First-principles data

| compound | space group | method | average Rb Bader charge [e] | average Gd Bader charge [e] | average Te Bader charge [e] |
|---|---|---|---|---|---|
| RbGdTe₂ | R3̄m | r²SCAN+rVV10 | 0.78 | 1.78 | -1.28 |